[binary-encounter-Bethe (BEB) theory on Hartree-Fock orbitals with an ωB97M-V threshold] gaseous SeBr, name: selenium monobromide (remark: not checked against measurements): total electron-impact ionization cross section at 70 eV = 8.01 Å², total electron-impact ionization cross section at 100 eV = 7.41 Å², total electron-impact ionization cross section at 200 eV = 5.47 Å², total electron-impact ionization cross section at 500 eV = 3.03 Å², total electron-impact ionization cross section at 1000 eV = 1.79 Å²
[binary-encounter-Bethe (BEB) theory on Hartree-Fock orbitals with an ωB97M-V threshold] gaseous HNsBu2, name: di-sec-butylamine (remark: not checked against measurements): total electron-impact ionization cross section at 70 eV = 23.5 Å², total electron-impact ionization cross section at 100 eV = 23.0 Å², total electron-impact ionization cross section at 200 eV = 18.3 Å², total electron-impact ionization cross section at 500 eV = 10.7 Å², total electron-impact ionization cross section at 1000 eV = 6.49 Å²